Q: What does r²SCAN + T-matrix and Boltzmann transport give for the point defect Zr_C in 3C-silicon carbide (defect charge +2, off-center Zr resembling an interstitial next to a vacancy, scattering by free carriers excluded, 1e20 defects per cm³) (remark: this method missed its lab check on dopants that give free carriers; the defect's scattering is probably a little low; may not be converged in the phonon mesh)?
A: The lattice thermal conductivity at 300 K (free paths limited by boundaries to 20 nm) is 23.4 W/(m K), the lattice thermal conductivity at 300 K (free paths limited by boundaries to 100 nm) is 41.6 W/(m K) and the lattice thermal conductivity at 300 K (free paths limited by boundaries to 1000 nm) is 63.2 W/(m K).